First-principles data

When Sc2GaAlN4 (I-4) (-3% uniaxial strain along [110]) is calculated with DFT-r2SCAN (remark: without LO-TO splitting), the maximum zone-center phonon frequency (no LO-TO splitting) is 670 1/cm.

When C4CuIr (Cmmm) is calculated with DFT-HSE06 (remark: without LO-TO splitting), the maximum zone-center phonon frequency (no LO-TO splitting) is 763 1/cm.

We ran PET-OMat-S (machine-learned potential) on Ga4Nb3Ti (Pmm2) (remark: without LO-TO splitting) and found that its maximum zone-center phonon frequency (no LO-TO splitting) is 288 1/cm.

We ran rVV10 on C10H8N2S (P-1) (external pressure of 1.5 GPa) (remark: without LO-TO splitting) and found that its maximum zone-center phonon frequency (no LO-TO splitting) is 3155 1/cm.

When TaMo2 (Fd-3m) is calculated with MACE-MPA-0 (machine-learned potential) (remark: without LO-TO splitting), the maximum zone-center phonon frequency (no LO-TO splitting) is 220 1/cm.

When C16H6N4O4 (P2_1) (external pressure of 6 GPa) is calculated with r²SCAN+D3(BJ) (remark: without LO-TO splitting), the maximum zone-center phonon frequency (no LO-TO splitting) is 3371 1/cm.

When Ag9Pt (Pmmm) is calculated with GFN1-xTB (tight binding) (remark: without LO-TO splitting), the maximum zone-center phonon frequency (no LO-TO splitting) is 161 1/cm.

We ran r²SCAN+D3(BJ) on C10H4Br2N4S4 (P2_1/c) (remark: without LO-TO splitting) and found that its maximum zone-center phonon frequency (no LO-TO splitting) is 3224 1/cm.